When double perovskite NiMnIn₂O₆ is calculated with r²SCAN+rVV10, the magnetic moment per atom is 0.50 μ_B/atom.